First-principles data

formula & system & theory & remark & harmonic wavenumber [cm-1] \\
\hline
β-Si3N4(0001) with 6.0 NH2/nm² and 6.0 NH/nm² & band of the scissor of NH2 bonded to two Si (one mode per cell) at the reacting site after the step N-MoF5* + NH3 → N-MoF4(NH2)* + HF (earlier: MoF6 binds at N-H and loses F as HF; one surface proton had also moved), supercell cross-section 1.5 nm² & PBEsol & such values missed their lab check in r2SCAN+rVV10; the product may have lower forms & 1516 \\